optB88-vdW//rev-vdW-DF2 gives the surface reaction SiI3OC(CH3)(CHC(CH3)(O))(ads) → acac(ads) + SiI3(ads) on NiSi2(111) with Si termination (acac: acetylacetonate) (remark: the same calculation in rev-vdW-DF2 missed its lab check; a lower, chelated state may have been missed; only an estimate, as no saddle converged) an ETS − EIS, with the adsorbed reactant as initial state of 0.71 eV.
scalar-relativistic LDA gives an isolated pair of neutral Co and Y atoms (lowest electronic state found, relative to the separate atoms) (remark: not checked against measurements) an interaction energy at a separation of 1.2 Å of 29.51 eV, an interaction energy at a separation of 1.3 Å of 14.61 eV, an interaction energy at a separation of 1.4 Å of 5.580 eV, an interaction energy at a separation of 1.5 Å of 0.260 eV, an interaction energy at a separation of 1.6 Å of -2.738 eV and an interaction energy at a separation of 1.8 Å of -5.047 eV.
LAK ΔSCF on r²SCAN geometries predicts that an O atom (of a hydroxyl; neighbours Ga at 1.99 Å (which has 4 O), In at 2.24 Å (6 O), In at 2.25 Å (6 O); H at 0.988 Å; 0.99 Å from the defect) at interstitial H (charge +1; as a hydroxyl; nearest metals In at 2.6 Å, Ga at 2.6 Å, In at 2.7 Å, Ga at 2.7 Å and Ga at 3.0 Å) in a-In–Ga–Zn–O with cation ratio In:Ga:Zn = 2:2:1 (remark: a learned potential made the glass; without the cell's charged background, about 0.2 eV higher per unit of positive charge) has a ΔEB(O 1s) with respect to the pristine-film O average of 2.38 eV.
r²SCAN+rVV10//rev-vdW-DF2 gives the loss of one F atom from adsorbed MoF2 to the Mo(110) surface, leaving MoF* and F*, at a carbon precoverage of 10.7 atoms per nm² (in-plane cell area 1.12 nm²) (remark: the same calculation in rev-vdW-DF2 missed its lab check on clean surfaces' barriers; the layer has a lower arrangement that the search missed; the surface itself rearranges; the layer rearranges into a higher form than its reference, and a lower one may exist; may include a further rebuilding of the surface; the saddle is mainly another motion than the bond's breaking) a TS energy shift, covered minus clean surface, gas-referenced of -2.64 eV.
r²SCAN-D4//ωB97X-D3(BJ) predicts that the dissociative attachment process e + ZrH4 → H⁻ + ZrH3 in the gas phase (remark: not checked against measurements) has a thermochemical onset at 0 K of 2.30 eV.
PBEsol on r²SCAN geometries predicts that Ru-site Pt in AlRu in No. 221 (Δμi ≤ 0 and vacancy E_f ≥ 0 as the only bounds on the rich limits, no limits from other compounds) (remark: not checked against measurements) has a heat of solution of bulk platinum at the Ru-rich limit of -1.42 eV and a heat of solution of bulk platinum at the Al-rich limit of -2.67 eV.
r²SCAN ΔSCF on r²SCAN+rVV10 geometries predicts that an Al atom (bonded to O and 2 C, and to O of the surface) of intact adsorbed AlMe2(OiPr) on amorphous Al2O3 bearing 7.2 OH groups per square nanometer (adsorption density 0.90 nm⁻²) (remark: its lab check passed, but had no case like this; one small patch, and a learned potential made the glass; the surface is metastable, as it has a lower form; a bond of the surface opens) has a XPS chemical shift of Al 2p3/2 from the substrate component of -0.59 eV, an initial-state contribution to the substrate-referenced aluminum 2p3/2 binding-energy shift of -0.76 eV and an Al 2p3/2 core-level shift from the substrate line (final-state part only) of 0.17 eV.
HSE06 predicts that Si-site Mg in beta-Si3N4 in No. 176 (ground-state structure at each charge state q) (remark: not checked against measurements) has a (−/2−) level relative to the valence band maximum of 1.40 eV, a shift per unit pressure of the (-1/-2) defect level measured from the valence band edge, ET − EV of 1 meV/GPa and a pressure dependence of the (-1/-2) level depth below EC, d(EC − ET)/dP of 13 meV/GPa.